crystal & case & method & remark & lowest principal value of the elastic dipole (positive if it expands the crystal) (charge 0) [eV] & middle principal value of the elastic dipole (positive if it expands the crystal) (charge 0) [eV] & highest principal value of the elastic dipole (positive if it expands the crystal) (charge 0) [eV] \\
\hline
monoclinic Ga2O3 & Si-on-Ga substitution neighboring a C-on-O substitution, lowest formation energy configuration for each q & DD-r2SCAN & the supercell may bias an open shell's anisotropy; not checked against measurements & -4.8 & 0.6 & 4.1 \\